{"compound": "ilmenite-type MgGeO3", "system": "-0.5% uniaxial strain along [0001]", "method": "PBEsol", "mean electron effective mass [m_e]": 0.33}
{"compound": "Sn4Ga3AlO14", "space_group": "P1", "method": "PBEsol", "mean electron effective mass [m_e]": 0.28}
{"compound": "CdP2", "space_group": "Pna2_1", "system": "-1% biaxial strain in the (100) plane", "method": "optB88-vdW", "mean electron effective mass [m_e]": 0.51}
{"compound": "GeH3BCl5PPb", "space_group": "P2_1/m", "system": "at 1 GPa", "method": "HSE06+D3(BJ)", "mean electron effective mass [m_e]": 1.02}